Computed values

formula; system; functional; remark; (−1/−2) double acceptor level above the valence band [eV]; (−1/−2) double acceptor level below the conduction band [eV]
baddeleyite (ZrO₂); C_{O} center, at the O site with 4 Zr neighbors (average distance 2.21 Å), spin moment 1 μB in the -1 charge state and 0 μB in the -2 charge state; HISS; "one charge is never the lowest (negative U); this method missed its lab check"; 3.49; 2.65